At the r²SCAN+rVV10 level, the polar Pca2₁ phase of HfO$_{2}$ with 6.25 cat.% Sr and compensating vacancies on 3.12% of O sites (in-plane lattice fixed to the polar phase's (001) plane at -2% biaxial strain, most stable orientation of this phase, one Hf$_{30}$Sr$_{2}$O$_{62}$ special quasirandom structure) shows an effective coordination number of Sr of 6.0, a mean bond length of Sr of 2.447 Å, an effective coordination number of Hf of 6.5, a mean bond length of Hf of 2.121 Å, an effective coordination number of O of 3.3 and a mean bond length of O of 2.124 Å.